First-principles data

formula  space group  system  theory  broken-bond density [per nm²]  constrained (uniaxial-strain) modulus M normal to the plane [GPa]
MoSi2  I4/mmm  cleavage on the (001) plane, C11b structure, cut between atomic planes 1.33 Å apart, with Si outermost on both sides  r2SCAN meta-GGA  58.5  539
MgF2  P4_2/mnm, tetragonal  cleavage on the (001) plane, structure type: rutile, bulk interlayer distance at the cut: 1.52 Å, termination: Mg + F on each side  r2SCAN meta-GGA  18.8  215
Co  P6_3/mmc, hexagonal  cleavage on the (10-10) plane, split where the atomic layer spacing is 1.42 Å  DFT (PBEsol)  61.5  417